Calculated properties

Sr2P (P-3m1, #164)
functional: r2SCAN+rVV10
net magnetic moment μ: 0.00 μB/atom

Fe2Co2Li3O8 (P-1, #2)
functional: r2SCAN+U
net magnetic moment μ: 0.00 μB/atom

Y3C2 (P-3m1, #164)
functional: r2SCAN+rVV10
net magnetic moment μ: 0.00 μB/atom

SrGeIrO6 (P-31c, #163)
functional: DFT (r2SCAN)
net magnetic moment μ: 0.00 μB/atom

NaPuWMoO8 (I-4)
functional: DFT (r2SCAN)
net magnetic moment μ: 0.42 μB/atom

KTeF6 (R-3m)
functional: DFT (r2SCAN)
net magnetic moment μ: 0.00 μB/atom

CaSr4 (C2/m, #12)
functional: DFT (r2SCAN)
net magnetic moment μ: 0.01 μB/atom

RuMn3Nb2 (C2, #5)
functional: DFT (r2SCAN)
net magnetic moment μ: 0.00 μB/atom

PaMgNa2Se4 (P2/m, #10)
functional: r2SCAN+rVV10
net magnetic moment μ: 0.00 μB/atom

MoS2Cl3 (P2_1/c, #14)
functional: r2SCAN+U+rVV10
net magnetic moment μ: 0.00 μB/atom

RbTeF6 (R-3m, #166)
functional: DFT (r2SCAN)
net magnetic moment μ: 0.00 μB/atom

PtRhBa4 (C2/c, #15)
functional: r2SCAN+rVV10
net magnetic moment μ: 0.00 μB/atom

GaRuFeCr (Imm2, #44)
functional: DFT (r2SCAN)
net magnetic moment μ: 0.12 μB/atom

Ba8IrAu2 (C2/m)
functional: r2SCAN+rVV10
net magnetic moment μ: 0.01 μB/atom

RbFeIO6 (P312)
functional: DFT (r2SCAN)
net magnetic moment μ: 0.22 μB/atom

Pu3AcCs2O12 (P-1, #2)
functional: DFT (r2SCAN)
net magnetic moment μ: 0.17 μB/atom